Calculated properties

* HgO₇Sb₂Sr (Imma): HSE06 net moment 0.00 μB/atom
* SmAgUO5 (P21/c): r²SCAN (remark: 4f levels left out) computed band gap 1.65 eV
* Fe₃Lu₂Ru (P6₃/mmc): PBEsol bulk modulus 150 GPa
* NbCo2As3 (C2/m): r2SCAN+rVV10 density 8.02 g/cm³, energy above competing phases 154 meV/atom, cohesive energy 4.59 eV/atom, states at Fermi level 0.52 per eV per atom
* Hf₂Mo₂N (P4/mmm): r²SCAN energy of formation -0.82 eV/atom
* AuGeSe₃ (P1̄): r2SCAN+rVV10 energy of formation -0.19 eV/atom
* Ba₃F₄P₂ (C222): r²SCAN density 4.32 g/cm³, energy above competing phases 34 meV/atom, cohesive energy 4.91 eV/atom
* At₂Sn (P3̄m1): r²SCAN net moment 0.00 μB/atom
* In₂O₅Si (Pnnm): r²SCAN density 4.90 g/cm³, energy above competing phases 71 meV/atom, cohesive energy 5.19 eV/atom
* Cu₅FeO₁₃Rh₆ (P2₁): r2SCAN+U energy of formation -0.95 eV/atom
* Fe3Se4 (C2/m): r²SCAN density 5.58 g/cm³, cohesive energy 3.77 eV/atom, states at Fermi level 0.46 per eV per atom; vs measured: density 6.52 g/cm³ (monoclinic, pseudo NiAs type, powder, 293 K, X-ray density from cell, neutron diffraction)
* MgO₆Os₂ (P4₂/mnm): HSE06 volume 10.7 Å³/atom
* Ni₂SiTe₄ (I4/mmm): r2SCAN+rVV10 energy of formation -0.03 eV/atom
* NiMo6Te6 (C2/m): r2SCAN+rVV10 density 7.33 g/cm³, energy above competing phases 34 meV/atom, cohesive energy 4.51 eV/atom, states at Fermi level 0.26 per eV per atom
* Sc₂W (I4/mmm): r²SCAN volume 21.2 Å³/atom
* CoGaGe (R3̄m): r²SCAN energy of formation -0.06 eV/atom